Simulation summary

We ran PBEsol on Ga2K2As3 (P21/c, no. 14) (+2.25% [100] uniaxial strain) and found that its electron band mass is 0.15 mₑ.